Q: What does LAK on r²SCAN geometries give for an H atom (of a hydroxyl; nearest O at 0.973 and 2.38 Å; its O has Ga at 1.99 Å (which has 5 O), Zn at 2.07 Å (5 O), Zn at 2.16 Å (3 O)) at interstitial H (charge -1; as a hydroxyl; nearest metals Zn at 2.5 Å, Ga at 2.5 Å, Zn at 2.6 Å, Ga at 2.8 Å and Ga at 3.0 Å) in amorphous Ga-Zn oxide (Ga:Zn = 5:1) (remark: such values missed their lab check, which had only other elements; a learned potential made the glass; metals trap two of the electrons)?
A: The nuclear quadrupole coupling constant C_Q of ²H is 0.275 MHz and the electric field gradient asymmetry parameter is 0.03.

Q: What does LAK on r²SCAN geometries give for an H atom (neighbours Ga at 1.68 Å (which has 3 O), In at 1.93 Å (4 O); nearest O at 2.54 and 2.72 Å) at an O vacancy holding two H (charge +2; as one H on metal and a hydroxyl; the missing O was bonded to 2 In and 1 Ga; nearest metals Ga at 1.8 Å, In at 2.0 Å, In at 2.3 Å, In at 3.2 Å and In at 3.5 Å) in a-InGaZnO (In:Ga:Zn = 10:1:1) (remark: such values missed their lab check, which had only other elements; a learned potential made the glass)?
A: The nuclear quadrupole coupling constant C_Q of ²H is 0.077 MHz and the electric field gradient asymmetry parameter is 0.23.

Task: estimate the r2SCAN result for an H atom (of a hydroxyl; nearest O at 0.971 and 2.27 Å; its O has In at 2.24 Å (which has 6 O), In at 2.42 Å (5 O), In at 2.51 Å (5 O)) at an O vacancy holding two H (charge +2; as one H on metal and a hydroxyl; the missing O was bonded to 3 In; nearest metals In at 2.0 Å, In at 2.3 Å, In at 2.7 Å, Zn at 2.8 Å and In at 3.5 Å) in amorphous In-Zn oxide (In:Zn = 5:1) (remark: such values missed their lab check, which had only other elements; a learned potential made the glass).
Answer: nuclear quadrupole coupling constant C_Q of ²H 0.284 MHz and electric field gradient asymmetry parameter 0.08

Task: estimate the HSE06 on r²SCAN geometries result for an H atom (neighbours In at 1.83 Å (which has 5 O), In at 2.08 Å (5 O), In at 2.37 Å (6 O); nearest O at 2.42 and 2.46 Å) at interstitial H (charge -1; as H on metal; nearest metals In at 1.8 Å, In at 2.1 Å, In at 2.4 Å, Zn at 3.0 Å and Zn at 3.1 Å) in amorphous In-Zn-O with In:Zn = 2:1 (remark: such values missed their lab check, which had only other elements; a learned potential made the glass; usually not the lowest form at this charge).
Answer: nuclear quadrupole coupling constant C_Q of ²H 0.040 MHz and electric field gradient asymmetry parameter 0.46

Q: What does LAK on r²SCAN geometries give for an H atom (neighbours In at 1.79 Å (which has 5 O), In at 1.80 Å (5 O); nearest O at 2.39 and 2.53 Å) at interstitial H (charge -1; as H on metal; nearest metals In at 1.8 Å, In at 1.8 Å, Ga at 3.0 Å, Ga at 3.1 Å and In at 3.3 Å) in amorphous In-Ga oxide (In:Ga = 2:1) (remark: such values missed their lab check, which had only other elements; a learned potential made the glass; usually not the lowest form at this charge)?
A: The nuclear quadrupole coupling constant C_Q of ²H is 0.091 MHz and the electric field gradient asymmetry parameter is 0.14.

Task: estimate the LAK on r²SCAN geometries result for an H atom (of a hydroxyl; nearest O at 1.023 and 1.49 Å; its O has Ga at 1.86 Å (which has 4 O), In at 2.11 Å (6 O)) at interstitial H (charge +1; as a hydroxyl; nearest metals Ga at 2.3 Å, In at 2.6 Å, In at 2.7 Å, In at 2.9 Å and In at 2.9 Å) in a-InGaZnO (In:Ga:Zn = 2:3:1) (remark: such values missed their lab check, which had only other elements; a learned potential made the glass).
Answer: nuclear quadrupole coupling constant C_Q of ²H 0.139 MHz and electric field gradient asymmetry parameter 0.19

Task: estimate the r2SCAN result for an H atom (neighbours In at 1.75 Å (which has 5 O); nearest O at 2.57 and 2.79 Å) at an O vacancy holding two H (charge +2; as one H on metal and a hydroxyl; the missing O was bonded to 2 In and 1 Zn; nearest metals In at 1.8 Å, Zn at 2.5 Å, Zn at 2.7 Å, In at 2.8 Å and Zn at 3.2 Å) in a-InGaZnO (In:Ga:Zn = 2:1:2) (remark: such values missed their lab check, which had only other elements; a learned potential made the glass; the structure isn't a minimum in HSE06; includes a lasting rearrangement of the glass).
Answer: nuclear quadrupole coupling constant C_Q of ²H 0.055 MHz and electric field gradient asymmetry parameter 0.14

Q: What does LAK on r²SCAN geometries give for an H atom (neighbours Ga at 1.78 Å (which has 4 O), In at 1.95 Å (4 O); nearest O at 2.36 and 2.39 Å) at interstitial H (charge -1; as H on metal; nearest metals Ga at 1.8 Å, In at 2.0 Å, In at 2.7 Å, Ga at 3.2 Å and In at 3.4 Å) in amorphous In-Ga oxide (In:Ga = 1:2) (remark: such values missed their lab check, which had only other elements; a learned potential made the glass; usually not the lowest form at this charge)?
A: The nuclear quadrupole coupling constant C_Q of ²H is -0.037 MHz and the electric field gradient asymmetry parameter is 0.89.

Q: What does LAK on r²SCAN geometries give for an H atom (neighbours Ga at 1.53 Å (which has 3 O), In at 2.19 Å (5 O); nearest O at 2.43 and 2.66 Å) at interstitial H (charge -1; as H on metal; nearest metals Ga at 1.5 Å, In at 2.2 Å, Ga at 2.7 Å, Ga at 3.1 Å and Ga at 3.2 Å) in amorphous In-Ga-O with In:Ga = 1:5 (remark: such values missed their lab check, which had only other elements; a learned potential made the glass; usually not the lowest form at this charge)?
A: The nuclear quadrupole coupling constant C_Q of ²H is 0.097 MHz and the electric field gradient asymmetry parameter is 0.18.

Q: What does HSE06 on r²SCAN geometries give for an H atom (neighbours Ga at 1.58 Å (which has 3 O), Ga at 2.11 Å (4 O); nearest O at 2.52 and 2.59 Å) at an O vacancy holding one H (charge +1; as H on metal; the missing O was bonded to 2 Ga and 1 Zn; nearest metals Ga at 1.7 Å, Ga at 2.2 Å, Zn at 2.7 Å, Ga at 2.9 Å and Ga at 3.5 Å) in a-InGaZnO (In:Ga:Zn = 1:4:1) (remark: such values missed their lab check, which had only other elements; a learned potential made the glass)?
A: The nuclear quadrupole coupling constant C_Q of ²H is 0.081 MHz and the electric field gradient asymmetry parameter is 0.10.

Task: estimate the r2SCAN result for an H atom (neighbours Zn at 1.58 Å (which has 3 O), Zn at 1.96 Å (4 O); nearest O at 2.61 and 2.62 Å) at interstitial H (charge -1; as H on metal; nearest metals Zn at 1.6 Å, Zn at 2.0 Å, Zn at 2.7 Å, Zn at 2.9 Å and Zn at 3.0 Å) in amorphous Ga-Zn-O with Ga:Zn = 1:2 (remark: such values missed their lab check, which had only other elements; a learned potential made the glass; usually not the lowest form at this charge; includes a lasting rearrangement of the glass).
Answer: nuclear quadrupole coupling constant C_Q of ²H 0.056 MHz and electric field gradient asymmetry parameter 0.42

Task: estimate the r2SCAN result for an H atom (neighbours Ga at 1.67 Å (which has 3 O), Ga at 1.74 Å (3 O); nearest O at 2.77 and 2.81 Å) at an O vacancy holding one H (charge +1; as H on metal; the missing O was bonded to 3 Ga; nearest metals Ga at 1.8 Å, Ga at 1.8 Å, Ga at 3.3 Å, Ga at 3.4 Å and Ga at 3.4 Å) in a-InGaZnO (In:Ga:Zn = 1:3:2) (remark: such values missed their lab check, which had only other elements; a learned potential made the glass).
Answer: nuclear quadrupole coupling constant C_Q of ²H 0.088 MHz and electric field gradient asymmetry parameter 0.13

Q: What does LAK on r²SCAN geometries give for an H atom (neighbours Zn at 1.68 Å (which has 3 O), In at 1.87 Å (4 O); nearest O at 2.56 and 2.61 Å) at an O vacancy holding one H (charge -1; as H on metal; the missing O was bonded to 2 In, 1 Ga and 1 Zn; nearest metals In at 1.7 Å, Ga at 1.8 Å, Zn at 2.3 Å, In at 2.5 Å and Zn at 3.8 Å) in a-InGaZnO (In:Ga:Zn = 4:1:1) (remark: such values missed their lab check, which had only other elements; a learned potential made the glass; metals trap two of the electrons, and in HSE06 such forms are almost never as stable as charge +1)?
A: The nuclear quadrupole coupling constant C_Q of ²H is 0.086 MHz and the electric field gradient asymmetry parameter is 0.06.

Task: estimate the r2SCAN result for an H atom (neighbours Ga at 1.62 Å (which has 3 O), Ga at 2.10 Å (4 O); nearest O at 2.53 and 2.68 Å) at an O vacancy holding one H (charge +1; as H on metal; the missing O was bonded to 2 Ga and 2 Zn; nearest metals Ga at 1.8 Å, Ga at 2.1 Å, Zn at 2.4 Å, Zn at 2.4 Å and Zn at 3.5 Å) in amorphous Ga-Zn-O with Ga:Zn = 1:1 (remark: such values missed their lab check, which had only other elements; a learned potential made the glass).
Answer: nuclear quadrupole coupling constant C_Q of ²H 0.074 MHz and electric field gradient asymmetry parameter 0.03

Q: What does LAK on r²SCAN geometries give for an H atom (of a hydroxyl; nearest O at 1.002 and 1.60 Å; its O has Zn at 1.98 Å (which has 3 O), Zn at 2.02 Å (4 O), Zn at 2.34 Å (6 O)) at interstitial H (charge -1; as a hydroxyl; nearest metals Zn at 2.4 Å, Zn at 2.5 Å, Zn at 2.7 Å, Zn at 2.8 Å and Zn at 2.8 Å) in amorphous In-Zn-O with In:Zn = 1:5 (remark: such values missed their lab check, which had only other elements; a learned potential made the glass; it may ionize in a larger cell; metals trap two of the electrons, and in HSE06 such forms are almost never as stable as charge +1)?
A: The nuclear quadrupole coupling constant C_Q of ²H is 0.186 MHz and the electric field gradient asymmetry parameter is 0.07.

Task: estimate the LAK on r²SCAN geometries result for an H atom (of a hydroxyl; nearest O at 0.987 and 1.76 Å; its O has Ga at 1.92 Å (which has 4 O), In at 2.15 Å (4 O)) at an O vacancy holding two H (charge +2; as one H on metal and a hydroxyl; the missing O was bonded to 3 In and 1 Ga; nearest metals In at 2.0 Å, In at 2.2 Å, Ga at 2.4 Å, In at 2.8 Å and In at 3.8 Å) in amorphous In-Ga-O with In:Ga = 1:1 (remark: such values missed their lab check, which had only other elements; a learned potential made the glass).
Answer: nuclear quadrupole coupling constant C_Q of ²H 0.221 MHz and electric field gradient asymmetry parameter 0.12

Task: estimate the LAK on r²SCAN geometries result for an H atom (neighbours Ga at 1.53 Å (which has 3 O); nearest O at 2.65 and 2.73 Å) at an O vacancy holding one H (charge -1; as H on metal; the missing O was bonded to 3 Ga; nearest metals Ga at 1.9 Å, Ga at 1.9 Å, Ga at 2.0 Å, Ga at 2.6 Å and Ga at 3.2 Å) in a-Ga$_{2}$O$_{3}$ (remark: such values missed their lab check, which had only other elements; a learned potential made the glass; metals trap two of the electrons).
Answer: nuclear quadrupole coupling constant C_Q of ²H 0.094 MHz and electric field gradient asymmetry parameter 0.05

Q: What does r2SCAN give for an H atom (neighbours In at 1.75 Å (which has 4 O); nearest O at 2.59 and 2.73 Å; H at 2.29 Å) at two interstitial H from a split H2 (charge 0; as one H on metal and a hydroxyl; the metals nearest to either H are In at 1.7 Å, Zn at 2.5 Å, Ga at 2.6 Å, In at 2.6 Å and Ga at 3.0 Å) in a-InGaZnO (In:Ga:Zn = 2:1:1) (remark: such values missed their lab check, which had only other elements; a learned potential made the glass; the structure isn't a minimum in HSE06)?
A: The nuclear quadrupole coupling constant C_Q of ²H is 0.054 MHz and the electric field gradient asymmetry parameter is 0.10.

Q: What does LAK on r²SCAN geometries give for an H atom (neighbours Ga at 1.63 Å (which has 4 O), In at 1.96 Å (5 O); nearest O at 2.53 and 2.58 Å) at an O vacancy holding one H (charge +1; as H on metal; the missing O was bonded to 1 In, 2 Ga and 1 Zn; nearest metals Ga at 1.8 Å, In at 2.0 Å, Ga at 2.6 Å, Zn at 3.1 Å and Ga at 3.2 Å) in amorphous In-Ga-Zn oxide (In:Ga:Zn = 3:2:1) (remark: such values missed their lab check, which had only other elements; a learned potential made the glass)?
A: The nuclear quadrupole coupling constant C_Q of ²H is 0.071 MHz and the electric field gradient asymmetry parameter is 0.25.

Q: What does HSE06 on r²SCAN geometries give for an H atom (of a hydroxyl; nearest O at 1.002 and 1.64 Å; its O has Zn at 2.08 Å (which has 4 O), In at 2.25 Å (5 O), In at 2.39 Å (6 O)) at interstitial H (charge -1; as a hydroxyl; nearest metals In at 2.6 Å, Zn at 2.6 Å, In at 2.6 Å, In at 2.9 Å and Zn at 2.9 Å) in amorphous In-Zn-O with In:Zn = 1:1 (remark: such values missed their lab check, which had only other elements; a learned potential made the glass; metals trap two of the electrons, and in HSE06 such forms are almost never as stable as charge +1; includes a lasting rearrangement of the glass)?
A: The nuclear quadrupole coupling constant C_Q of ²H is 0.187 MHz and the electric field gradient asymmetry parameter is 0.02.

Task: estimate the r2SCAN result for an H atom (neighbours In at 1.96 Å (which has 5 O), In at 2.00 Å (5 O); nearest O at 2.73 and 2.89 Å) at an O vacancy with one H 4.4 Å away (charge -1; as H on metal; the missing O was bonded to 3 In; the metals nearest to the vacant site are In at 1.5 Å, In at 2.2 Å, Ga at 2.5 Å, In at 2.7 Å and In at 3.5 Å) in amorphous In-Ga-Zn oxide (In:Ga:Zn = 3:1:2) (remark: such values missed their lab check, which had only other elements; a learned potential made the glass; it may ionize in a larger cell; metals trap two of the electrons, and in HSE06 such forms are almost never as stable as charge +1; includes a lasting rearrangement of the glass).
Answer: nuclear quadrupole coupling constant C_Q of ²H 0.052 MHz and electric field gradient asymmetry parameter 0.12

Q: What does LAK on r²SCAN geometries give for an H atom (neighbours Ga at 1.58 Å (which has 4 O), Zn at 1.89 Å (3 O); nearest O at 2.76 and 2.77 Å; H at 2.05 Å) at an O vacancy holding two H (charge 0; as two H on metals; the missing O was bonded to 1 In, 1 Ga and 1 Zn; nearest metals Zn at 1.8 Å, Ga at 2.1 Å, In at 2.6 Å, Ga at 3.1 Å and Ga at 3.2 Å) in a-InGaZnO (In:Ga:Zn = 1:2:1) (remark: such values missed their lab check, which had only other elements; a learned potential made the glass)?
A: The nuclear quadrupole coupling constant C_Q of ²H is 0.084 MHz and the electric field gradient asymmetry parameter is 0.17.

Q: What does r2SCAN give for an H atom (neighbours Zn at 1.70 Å (which has 2 O), Zn at 2.04 Å (3 O), Zn at 2.05 Å (5 O); nearest O at 2.50 and 2.55 Å) at an O vacancy with one H 2.4 Å away (charge -1; as H on metal; the missing O was bonded to 4 Zn; the metals nearest to the vacant site are Zn at 1.6 Å, Zn at 1.6 Å, Zn at 1.8 Å, Zn at 2.3 Å and Zn at 3.2 Å) in amorphous Ga-Zn-O with Ga:Zn = 1:5 (remark: such values missed their lab check, which had only other elements; a learned potential made the glass; the structure isn't a minimum in HSE06; it may ionize in a larger cell; metals trap two of the electrons, and in HSE06 such forms are almost never as stable as charge +1)?
A: The nuclear quadrupole coupling constant C_Q of ²H is 0.043 MHz and the electric field gradient asymmetry parameter is 0.19.

Q: What does LAK on r²SCAN geometries give for an H atom (neighbours Zn at 1.67 Å (which has 3 O), Zn at 1.67 Å (3 O); nearest O at 2.64 and 2.73 Å) at an O vacancy holding two H (charge 0; as two H on metals; the missing O was bonded to 2 In and 2 Zn; nearest metals In at 2.0 Å, Zn at 2.1 Å, Zn at 2.2 Å, In at 2.9 Å and Ga at 3.1 Å) in a-InGaZnO (In:Ga:Zn = 1:1:4) (remark: such values missed their lab check, which had only other elements; a learned potential made the glass)?
A: The nuclear quadrupole coupling constant C_Q of ²H is 0.073 MHz and the electric field gradient asymmetry parameter is 0.31.

Q: What does LAK on r²SCAN geometries give for an H atom (neighbours Ga at 1.66 Å (which has 4 O), Zn at 1.78 Å (4 O); nearest O at 2.37 and 2.40 Å) at interstitial H (charge -1; as H on metal; nearest metals Ga at 1.7 Å, Zn at 1.8 Å, Zn at 2.3 Å, Ga at 2.4 Å and Ga at 3.5 Å) in amorphous In-Ga-Zn oxide (In:Ga:Zn = 1:1:2) (remark: such values missed their lab check, which had only other elements; a learned potential made the glass; usually not the lowest form at this charge)?
A: The nuclear quadrupole coupling constant C_Q of ²H is 0.048 MHz and the electric field gradient asymmetry parameter is 0.23.

Q: What does LAK on r²SCAN geometries give for an H atom (neighbours Zn at 1.73 Å (which has 3 O), In at 1.90 Å (4 O); nearest O at 2.63 and 2.94 Å) at an O vacancy with one H 2.3 Å away (charge +1; as H on metal; the missing O was bonded to 1 In, 1 Ga and 1 Zn; the metals nearest to the vacant site are In at 2.1 Å, Zn at 2.4 Å, Ga at 3.3 Å, In at 3.5 Å and Zn at 3.7 Å) in amorphous InGaZnO4 of low density (5.24 g/cm³) (remark: such values missed their lab check, which had only other elements; a learned potential made the glass; includes a lasting rearrangement of the glass)?
A: The nuclear quadrupole coupling constant C_Q of ²H is 0.051 MHz and the electric field gradient asymmetry parameter is 0.46.

Task: estimate the LAK on r²SCAN geometries result for an H atom (neighbours In at 1.86 Å (which has 5 O), In at 1.89 Å (5 O); nearest O at 2.26 and 2.58 Å) at an O vacancy with one H 3.2 Å away (charge -1; as H on metal; the missing O was bonded to 4 In; the metals nearest to the vacant site are In at 1.8 Å, In at 1.8 Å, In at 2.4 Å, In at 3.8 Å and In at 3.8 Å) in amorphous In-Ga-O with In:Ga = 3:1 (remark: such values missed their lab check, which had only other elements; a learned potential made the glass; metals trap two of the electrons, and in HSE06 such forms are almost never as stable as charge +1).
Answer: nuclear quadrupole coupling constant C_Q of ²H 0.050 MHz and electric field gradient asymmetry parameter 0.41

Q: What does LAK on r²SCAN geometries give for an H atom (of a hydroxyl; nearest O at 0.971 and 2.00 Å; its O has Zn at 2.01 Å (which has 5 O), In at 2.16 Å (6 O)) at interstitial H (charge -1; as a hydroxyl; nearest metals Zn at 2.2 Å, In at 2.5 Å, Zn at 2.5 Å, Zn at 2.6 Å and Zn at 2.7 Å) in amorphous In-Zn-O with In:Zn = 1:2 (remark: such values missed their lab check, which had only other elements; a learned potential made the glass; it may ionize in a larger cell; metals trap two of the electrons, and in HSE06 such forms are almost never as stable as charge +1; includes a lasting rearrangement of the glass)?
A: The nuclear quadrupole coupling constant C_Q of ²H is 0.271 MHz and the electric field gradient asymmetry parameter is 0.06.

Q: What does r2SCAN give for an H atom (neighbours In at 1.89 Å (which has 5 O), In at 2.20 Å (5 O); nearest O at 2.53 and 2.66 Å) at interstitial H (charge -1; as H on metal; nearest metals In at 1.9 Å, In at 2.2 Å, Ga at 2.8 Å, Zn at 2.9 Å and In at 2.9 Å) in a-InGaZnO (In:Ga:Zn = 3:1:1) (remark: such values missed their lab check, which had only other elements; a learned potential made the glass; usually not the lowest form at this charge)?
A: The nuclear quadrupole coupling constant C_Q of ²H is 0.031 MHz and the electric field gradient asymmetry parameter is 0.54.

Q: What does r2SCAN give for an H atom (neighbours In at 1.73 Å (which has 3 O), In at 2.20 Å (4 O); nearest O at 2.39 and 2.71 Å) at an O vacancy holding one H (charge +1; as H on metal; the missing O was bonded to 2 In and 2 Zn; nearest metals Zn at 2.0 Å, In at 2.1 Å, In at 2.1 Å, Ga at 3.7 Å and Ga at 3.7 Å) in a-InGaZnO (In:Ga:Zn = 5:1:6) (remark: such values missed their lab check, which had only other elements; a learned potential made the glass; includes a lasting rearrangement of the glass)?
A: The nuclear quadrupole coupling constant C_Q of ²H is 0.066 MHz and the electric field gradient asymmetry parameter is 0.30.

Q: What does HSE06 on r²SCAN geometries give for an H atom (of a hydroxyl; nearest O at 0.986 and 1.91 Å; its O has Zn at 2.09 Å (which has 4 O), In at 2.19 Å (6 O), In at 2.34 Å (6 O)) at interstitial H (charge +1; as a hydroxyl; nearest metals Zn at 2.4 Å, Zn at 2.4 Å, Zn at 2.6 Å, In at 2.6 Å and In at 2.9 Å) in amorphous In-Zn-O with In:Zn = 1:3 (remark: such values missed their lab check, which had only other elements; a learned potential made the glass)?
A: The nuclear quadrupole coupling constant C_Q of ²H is 0.237 MHz and the electric field gradient asymmetry parameter is 0.04.

Task: estimate the r2SCAN result for an H atom (of a hydroxyl; nearest O at 0.968 and 2.49 Å; its O has Ga at 1.89 Å (which has 4 O), Zn at 2.07 Å (4 O)) at interstitial H (charge -1; as a hydroxyl; nearest metals Ga at 2.4 Å, Zn at 2.6 Å, Zn at 2.7 Å, Zn at 3.1 Å and Ga at 3.2 Å) in amorphous Ga-Zn-O with Ga:Zn = 2:1 (remark: such values missed their lab check, which had only other elements; a learned potential made the glass; metals trap two of the electrons).
Answer: nuclear quadrupole coupling constant C_Q of ²H 0.294 MHz and electric field gradient asymmetry parameter 0.04